{"compound": "Ta₂GeO₆", "space_group": "Cc", "system": "Se incorporated on the O sublattice (site 4 of 6), sublattice concentration 1/24", "method": "DD-PBE0", "computed largest energy gap near the Fermi level [eV]": 3.233, "computed energy separation between the highest filled and lowest empty states [eV]": 3.233}
{"compound": "Sr2RuGa3", "space_group": "P63/mmc", "method": "PET-OMAD-S (machine-learned potential)", "lowest q = 0 optical phonon frequency ν_opt (minus sign if imaginary) [cm⁻¹]": 72.76}
{"compound": "Ti₂SiSb₃", "space_group": "P-4m2", "system": "Cd incorporated on the Sb sublattice (9-fold site), sublattice concentration 1/12", "method": "PET-OMat-S (machine-learned potential)", "ΔE_sub [eV]": 1.0}
{"compound": "Y₃Zn₂Al₃", "space_group": "Cmcm", "system": "neutral native Y interstitial, cell size N_atoms = 48", "method": "r2SCAN", "DOS near EF (about ±0.4 eV) [states/eV per atom]": 0.598}
{"compound": "Sc5SnTe5", "space_group": "C2/m", "system": "(100) surface, 12.2 Å film", "method": "PBEsol", "specific surface energy [J m⁻²]": 1.1}
{"compound": "BaTeO₄ (barium tellurate)", "space_group": "P2₁/c", "system": "(001) facet, 6.8 Å slab", "method": "r2SCAN", "computed minimum direct energy gap [eV]": 3.179}
{"compound": "NiAl₅", "space_group": "I4/mcm", "system": "Sn incorporated on the Al sublattice (10-fold site), sublattice concentration 1/40", "method": "PBEsol", "ΔE_sub [eV]": 1.0}
{"compound": "ordered SnNi₂Se₀.₅S₂.₅", "space_group": "Cm", "method": "r2SCAN", "bulk modulus [GPa]": 63}
{"compound": "ordered GaP₀.₅As₀.₅ (11-20) surface", "space_group": "R-3m", "system": "9.8 Å slab", "method": "r2SCAN+rVV10", "remark": "doubtful: it includes the strain energy of another functional's geometry", "specific surface energy [J m⁻²]": 1.0}
{"compound": "Ti₄AlGeC₂", "space_group": "P-6m2", "method": "r2SCAN", "DOS near EF (about ±0.4 eV) [states/eV per atom]": 0.378}
{"compound": "Ir₅CoAl₄ (110) surface", "space_group": "P4/mmm", "system": "6.3 Å slab", "method": "HSE06", "DOS near EF (about ±0.2 eV) [states/eV per atom]": 0.381, "degree of spin polarisation around EF [%]": -13.15, "maximum local spin moment [Bohr magnetons]": 2.448}
{"compound": "InRuCo2C", "space_group": "Cmmm", "method": "PBEsol", "mass density [g/cm^3]": 9.793, "⟨dNN⟩ [angstrom]": 2.090, "average distance between In and its 12 nearest neighbours [angstrom]": 2.748}
{"compound": "HfZr₃O", "space_group": "Pm-3m", "method": "r2SCAN", "volume per atom [Å^3/atom]": 19}
{"compound": "LaAuO₃ (100) surface", "space_group": "P2₁/m", "system": "7.6 Å slab", "method": "HSE06", "electron affinity [eV]": 1.9}
{"compound": "CaNiN (calcium nickel nitride)", "space_group": "P4₂/mmc", "system": "Cu incorporated on the Ni sublattice, sublattice concentration 1/8", "method": "PBEsol+DMFT", "max. long-lived d moment (PM state) [Bohr magnetons]": 0.612, "maximum instantaneous local moment of a d shell [Bohr magnetons]": 1.110}
{"compound": "VRh₃ (0001) surface", "space_group": "P6₃/mmc", "system": "10.7 Å slab", "method": "r2SCAN", "specific surface energy [J m⁻²]": 2.5}
{"compound": "Ta8Zn", "space_group": "I4/mmm", "system": "neutral Ta vacancy (next to 12 Ta and 2 Zn), 27-atom cell", "method": "HSEsol", "DOS near EF (about ±0.4 eV) [states/eV per atom]": 0.829}
{"compound": "chalcopyrite CuInSe2", "space_group": "I-42d", "system": "Y substituting for In, 1 in 8", "method": "sX-LDA", "computed largest energy gap near the Fermi level [eV]": 1.058, "computed energy separation between the highest filled and lowest empty states [eV]": 1.058, "experiment": "undoped CuInSe2 (I-42d): band gap 1.0 eV"}
{"compound": "CrAsTe", "space_group": "P213", "system": "(001) surface, 9.4 Å film", "method": "r2SCAN", "maximum local spin moment [Bohr magnetons]": 3.305}
{"compound": "BaPd₂Al (100) surface", "space_group": "Pmmn", "system": "8.6 Å slab", "method": "PBEsol", "E_vac − EF [eV]": 3.2}
{"compound": "ordered PbSnS₁.₇₅Se₀.₂₅", "space_group": "Pm", "system": "Sb incorporated on the Sn sublattice (site 1 of 4), sublattice concentration 1/8", "method": "HSE06", "remark": "doubtful: this method may have relaxed the cell to another structure than the given one", "computed largest energy gap near the Fermi level [eV]": 0.965}
{"compound": "HfZrCGe", "space_group": "P-6m2", "system": "neutral vacancy on the Ge sublattice (next to 6 Zr), cell size N_atoms = 32", "method": "r2SCAN", "average nearest-neighbor outward relaxation at the defect site [angstrom]": -0.028, "maximum host-atom displacement Δr_max [angstrom]": 0.089}
{"compound": "ZrTi₂Pt₃Si₃", "space_group": "P3m1", "method": "SevenNet-0 (machine-learned potential)", "volume per atom [Å^3/atom]": 18}
{"compound": "TiCoAl (10-10) surface", "space_group": "P6₃/mmc", "system": "10.8 Å slab", "method": "SG4", "E_vac − EF [eV]": 3.3}
{"compound": "Ca₄In₂O (001) surface", "space_group": "I4₁/amd", "system": "13.7 Å slab", "method": "r2SCAN", "specific surface energy [J m⁻²]": 0.8}
{"compound": "Mg₃Cd₂Zn₂O₇", "space_group": "Cm", "system": "Ag incorporated on the Zn sublattice (site 1 of 2), sublattice concentration 1/6", "method": "mTASK", "net μ_spin per cell [Bohr magnetons]": 0.999, "maximum local spin moment [Bohr magnetons]": 0.352}
{"compound": "PdNi₂Sn₄ (110) surface", "space_group": "C2/m", "system": "7.8 Å slab", "method": "r2SCAN", "specific surface energy [J m⁻²]": 1.1}
{"compound": "Hf₂CSn", "space_group": "R3m", "method": "r2SCAN", "DOS near EF (about ±0.2 eV) [states/eV per atom]": 0.323, "average electron speed at the Fermi level [10⁵ m/s]": 6.869}
{"compound": "MnRu₇Si₄", "space_group": "Cc", "system": "dopants far apart", "method": "LDA", "DOS near EF (about ±0.4 eV) [states/eV per atom]": 0.803, "degree of spin polarisation around EF [%]": -2.08, "net μ_spin per cell [Bohr magnetons]": 4.664, "maximum local spin moment [Bohr magnetons]": 2.301}
{"compound": "Zr₂Si (dizirconium silicide)", "space_group": "I4/mcm", "system": "Co incorporated on the Zr sublattice, sublattice concentration 1/16", "method": "PBEsol", "DOS near EF (about ±0.4 eV) [states/eV per atom]": 0.672, "degree of spin polarisation around EF [%]": 0.14, "net μ_spin per cell [Bohr magnetons]": 0.872, "maximum local spin moment [Bohr magnetons]": 0.738}
{"compound": "ordered Mg₀.₂₅Cd₀.₂₅Zn₀.₅Te", "space_group": "P3m1", "method": "PBEsol", "computed band gap Eg [eV]": 1.1}
{"compound": "Y₄SeS₂", "space_group": "R-3m", "method": "HSE06", "computed band gap Eg [eV]": 0.0}